DFT results

According to DFT (PBEsol), magnesium orthogermanate [Pbam, No. 55] (remark: doubtful: this method may have relaxed the cell to another structure than the given one) has a harmonic average of the effective mass of holes over crystal directions of 3.439 m₀.

At the r2SCAN+SOC level, CdZn₄SeTe₄ [R3m, No. 160] shows a harmonic average of the effective mass of holes over crystal directions of 0.233 m₀.

According to DFT-LDA, the calcium magnesium fluoride Ca₃MgF₈ [Pm-3m, No. 221] has a harmonic average of the effective mass of holes over crystal directions of 1.954 m₀.

At the DFT (PBEsol) level, SrLaScSnO₆ [R3, No. 146] shows a harmonic average of the effective mass of holes over crystal directions of 1.451 m₀.

According to r2SCAN meta-GGA, Nb₂SbO₇F [Cmmm, No. 65] has a harmonic average of the effective mass of holes over crystal directions of 2.205 m₀.

At the r2SCAN+D3(BJ) level, Hf₂Zr₃SSe₉ [Cm, No. 8] shows a harmonic average of the effective mass of holes over crystal directions of 0.567 m₀ and a ΔE_mix vs. Cm Hf₅SSe₉ and Cm Zr₅SSe₉ of 0.118 meV atom⁻¹.

At the r2SCAN meta-GGA level, Pb₅SnSe₅S [Pm, No. 6] shows a harmonic average of the effective mass of holes over crystal directions of 0.117 m₀ and a ΔE_mix vs. P2/m Pb₅SnS₆ and P2/m Pb₅SnSe₆ of 3.596 meV atom⁻¹.

According to DFT-LDA, Na4SiCN4 [C2/m] has a harmonic average of the effective mass of holes over crystal directions of 2.135 m₀ and a ΔE_mix vs. C2/m Na₂CN₂ and C2/m Na₂SiN₂ of 27.18 meV atom⁻¹.

According to SCAN+rVV10, the potassium indium bromide K₄InBr₅ [I4/m, No. 87] has a harmonic average of the effective mass of holes over crystal directions of 0.831 m₀.

According to HSE06 hybrid DFT, Ba₂SrCaSeS₃ [Pm, No. 6] has a harmonic average of the effective mass of holes over crystal directions of 0.535 m₀ and a ΔE_mix vs. P2/m Ba₂SrCaSe₄ and P2/m Ba₂SrCaS₄ of 3.784 meV atom⁻¹.

At the mBJ level, InGa₂Al₃Sb₄P₂ [P1, No. 1] shows a harmonic average of the effective mass of holes over crystal directions of 0.282 m₀.

According to r2SCAN meta-GGA, KPbF₂Br [Cmcm, No. 63] has a harmonic average of the effective mass of holes over crystal directions of 2.097 m₀.

According to rev-vdW-DF2, a freestanding sheet of CuP₂BiSe₆ [R-3, No. 148] (thickness 1 layer) has a harmonic average of the effective mass of holes over crystal directions of 0.912 m₀.

According to SCAN, the cesium rubidium lead bromide Cs₃RbPb₄Br₁₂ [Im-3m, No. 229] has a harmonic average of the effective mass of holes over crystal directions of 0.177 m₀.

At the r2SCAN meta-GGA level, Li2TlCl3 [P-4m2] shows a harmonic average of the effective mass of holes over crystal directions of 1.681 m₀, a G_VRH of 10.49 GPa, an E_Hill of 27.85 GPa, a single-crystal elastic constant C11 of 45.61 GPa, a single-crystal elastic constant C12 of 13.57 GPa and a single-crystal elastic constant C13 of 21.45 GPa.

According to DFT (PBEsol), U3WN8 [Pm-3m] has a harmonic average of the effective mass of holes over crystal directions of 1.424 m₀, a G_VRH of 64.08 GPa, an E_Hill of 178.9 GPa, a max. Γ phonon freq. (computed cell) of 719.2 cm-1 and a Poisson's ratio (Voigt–Reuss–Hill average) of 0.396.

According to r2SCAN+rVV10, palmierite-type K₂PbMo₂O₈ has a harmonic average of the effective mass of holes over crystal directions of 1.045 m₀.

According to MS0, the francium copper oxide FrCuO [Cmcm, No. 63] has a harmonic average of the effective mass of holes over crystal directions of 0.840 m₀.

According to DFT-LDA, BaSrMgS₂I₂ [I4mm, No. 107] has a harmonic average of the effective mass of holes over crystal directions of 0.788 m₀.

According to BLYP, InGa₃Se₄Te₄ [P1, No. 1] has a harmonic average of the effective mass of holes over crystal directions of 0.388 m₀.

At the DFT-LDA level, Cs₃ClBr₂ [P-3m1, No. 164] (remark: doubtful) shows a harmonic average of the effective mass of holes over crystal directions of 1.995 m₀.

At the DFT (PBEsol) level, Cs₄Ca₄AsPSb₂ [I4mm, No. 107] (remark: doubtful) shows a harmonic average of the effective mass of holes over crystal directions of 1.617 m₀.

According to r2SCAN meta-GGA, Cu₂Al₂S₃Te [C2, No. 5] has a harmonic average of the effective mass of holes over crystal directions of 0.555 m₀, a G_VRH of 34.40 GPa, an E_Hill of 89.79 GPa, a Poisson's ratio (Voigt–Reuss–Hill average) of 0.305, a longitudinal acoustic velocity (polycrystalline average) of 5.448 km/s and an isotropic aggregate V_S of 2.886 km/s.

According to vdW-DF-C09, Mo₂SeTe₃ [C2/m, No. 12] has a harmonic average of the effective mass of holes over crystal directions of 2.348 m₀.